Calculated properties

BeGaAlTe4 in I-4
functional: PBEsol
lowest Γ-point phonon frequency excluding acoustic modes (imaginary reported as negative): 66.02 1/cm

AlB₃As₄ in R3m, no. 160
functional: PBEsol
lowest Γ-point phonon frequency excluding acoustic modes (imaginary reported as negative): 66.98 1/cm